According to HSE06@PBE, a sheet of Cd$_2$AsI (two layers, turned 180°, I over a hollow) has a theoretical direct gap E$_g$,dir of 0.777 eV. According to PBE+D3, a sheet of InTe (two layers, parallel, Te over a hollow) has a theoretical direct gap E$_g$,dir of 1.054 eV. At the HSE06 level, a sheet of BiSbSTe$_2$ (two layers, parallel, Te over S) (remark: doubtful) shows a theoretical direct gap E$_g$,dir of 0.786 eV. According to HSEsol, a sheet of BiSbTe$_3$ has a theoretical direct gap E$_g$,dir of 1.341 eV. According to LDA, a sheet of PtSSe (two layers, turned 180°, Se over Se) has a theoretical direct gap E$_g$,dir of 1.105 eV. At the LDA (VWN) level, a sheet of MoTe2 (two layers, parallel, Te over Te) shows a theoretical direct gap E$_g$,dir of 1.085 eV. At the WC level, a sheet of WTe2 shows a theoretical direct gap E$_g$,dir of 1.111 eV. According to r²SCAN, a sheet of WS$_2$ (two layers, parallel, S over S) has a theoretical direct gap E$_g$,dir of 1.956 eV. At the LDA level, a sheet of WSe$_2$ (two layers, turned 180°, Se over Se) shows a theoretical direct gap E$_g$,dir of 1.750 eV. At the HSE06 level, a sheet of WSTe (two layers, parallel, S over Te) shows a theoretical direct gap E$_g$,dir of 0.811 eV. According to r²SCAN, a sheet of MoSe$_2$ has a theoretical direct gap E$_g$,dir of 1.641 eV. At the PBE+D3(BJ) level, a sheet of InS (two layers, turned 180°, S over In) shows a theoretical direct gap E$_g$,dir of 1.479 eV. At the LDA level, a sheet of ScSbSe$_2$Te shows a theoretical direct gap E$_g$,dir of 0.595 eV. At the PBE+D3(BJ) level, a sheet of BiAsSe$_2$Te shows a theoretical direct gap E$_g$,dir of 1.257 eV. At the HSE06 level, a sheet of MoSSe shows a theoretical direct gap E$_g$,dir of 2.161 eV. According to PBE0@PBE, a sheet of Bi$_2$Se$_2$Te (two layers, parallel, Se over Te) has a theoretical direct gap E$_g$,dir of 1.710 eV. At the LDA level, a sheet of GeSe shows a theoretical direct gap E$_g$,dir of 2.469 eV. At the HSE06 level, a sheet of PbSe (two layers, turned 180°, Pb over Pb) shows a theoretical direct gap E$_g$,dir of 0.906 eV. According to PBE0@PBE, a sheet of Ge$_2$Sb$_2$S$_5$ (two layers, turned 180°, S over a deeper S) has a theoretical direct gap E$_g$,dir of 1.336 eV. According to LDA, a sheet of Sb2Se3 (two layers, turned 180°, Se over a deeper Se) has a theoretical direct gap E$_g$,dir of 0.341 eV. At the LDA level, a sheet of MgI$_2$ shows a theoretical direct gap E$_g$,dir of 3.900 eV. At the GGA-PBE level, a sheet of WSSe (two layers, turned 180°, S over Se) shows a theoretical direct gap E$_g$,dir of 1.121 eV. According to HSE06@PBE, a sheet of GaS has a theoretical direct gap E$_g$,dir of 3.728 eV. At the HSEsol level, a sheet of SnS$_2$ (two layers, parallel, S over a deeper S) shows a theoretical direct gap E$_g$,dir of 2.512 eV.